## low-cristobalite SiO2(101) carrying 4.9 single (Q³) SiOH groups per 100 Å², reaction Si-O-H* + ZrCl4 → Si-O-ZrCl3* + HCl (next cycle's ligand exchange; following O-H* + SiCl4 → O-SiCl3* + HCl and then O-SiCl3* + H2O → O-SiCl2(OH)* + HCl and then O-SiCl2(OH)* + H2O → O-SiCl(OH)2* + HCl and then O-SiCl(OH)2* + H2O → O-Si(OH)3* + HCl; the grafted Si is bonded to one O of the surface), A_cell = 1.63 nm²
HSE06-D3(BJ)//r2SCAN+rVV10 results
remark: r2SCAN+rVV10 missed its lab check on barriers
activation barrier (from the adsorbed state): 0.89 eV
transition-state energy (relative to the separated reactants): -0.61 eV
reverse barrier (from the adsorbed products): 0.33 eV
overall barrier (largest rise from any state to a later one, desorption included): 0.89 eV